Within r2SCAN, Mo_Ti in Cu4Ti (space group I4/m) (1 in 6) is found to have a lattice constant a of 5.734 Å, a lattice constant c of 3.751 Å, a mean distance from the doped site to its 12 nearest neighbours of 2.600 Å and a change in volume per atom of 0.131 %.

ordered MgZn0.25Cd0.75LaIn (space group P-43m) was studied in HSE06 (remark: doubtful: the k-mesh, or the interpolation on it, may be too coarse), where its energy of mixing from MgLaZnIn and MgLaCdIn in the F-43m structure equals -1.873 meV/atom.

Within r2SCAN+D4, AgAu (space group P-3m1) (remark: doubtful) is found to have a density of states within about 0.4 eV of the Fermi level of 0.322 states/eV per atom.

Cr2SbTe6 (11-20) (space group P-31m) (10.5 Å film) was studied in MACE-MPA-0 (machine-learned potential) (remark: not the ground state), where its surface energy equals 0.41 J/m2.

Within r2SCAN+D3(BJ), PtAs (10-10) (space group P63/mmc) (6.7 Å film) is found to have a density of states within about 0.2 eV of the Fermi level of 0.600 states/eV per atom.

FeMn5 (space group P1) was studied in r2SCAN+rVV10, where its density of states within about 0.4 eV of the Fermi level equals 1.252 states/eV per atom.

Ti5CN4 (110) (space group I4/mmm) (6.3 Å film) was studied in r2SCAN+rVV10, where its surface energy equals 1.81 J/m2.

Within LDA, NpS2 (space group P4/nmm) is found to have a net moment of 1.16 μB/atom.

Within r2SCAN, the (010) surface of Ti2CrCN2 (space group Immm) (8.3 Å film) is found to have a net moment of 0.45 μB/atom.

Within HSE12s, Al5Cu2AgCo2 (010) (space group Cm) (6.0 Å film) is found to have a work function of 4.52 eV.

Within HSE06, Sn3Au3K (010) (space group Pmmn) (11.5 Å film) (remark: doubtful: it includes the strain energy of another functional's geometry) is found to have a surface energy of 0.54 J/m2.

Neutral Ge_Hf in NbHf2Ge (space group P4/mmm) (32-atom cell) was studied in optB88-vdW, where its density of states within about 0.4 eV of the Fermi level equals 0.810 states/eV per atom.